Formula	Space group	Functional	Mean electron mass [electron masses]
SnCdPAs	I2_12_12_1	TASK	0.07
Mg6S5Te	C222	HSE06	0.29